{"compound": "bilayer of MoSiGeN4 (N-Ge-N-Mo-N-Si-N from the bottom) on MoSiGeN4 (N-Si-N-Mo-N-Ge-N from the bottom) sliding from AbBcBbA BcCaCcB to AbBcBbA CaAbAaC stacking", "system": "stacking sequence read from the bottom up, capital letters denote anions", "method": "r²SCAN+rVV10", "remark": "not checked against measurements", "barrier height per unit area along the sliding path [meV/Å²]": 2.037, "peak interlayer shear stress τ_max [MPa]": 611, "monolayer C11^2D [N/m]": 524.8, "monolayer C12^2D [N/m]": 157.8}